Simulation summary

## orthorhombic MoPtGa [#65]
OFR2 results
density of states within about 0.2 eV of the Fermi level: 0.564 states/eV per atom

## tetragonal MgPd₅In₂ [#139]
HSE06 hybrid DFT results
density of states within about 0.2 eV of the Fermi level: 0.267 states/eV per atom

## orthorhombic MgIrSn₂ [#63], +1.5% axial strain in the [001] direction
DFT-LDA results
density of states within about 0.2 eV of the Fermi level: 0.298 states/eV per atom

## tetragonal Zr₂MnIn [#123], pressure: 7.5 GPa
PBEsol+SOC results
density of states within about 0.2 eV of the Fermi level: 0.919 states/eV per atom
largest spin moment on one atom: 2.922 μB
largest orbital moment on one atom, in size: 0.012 μB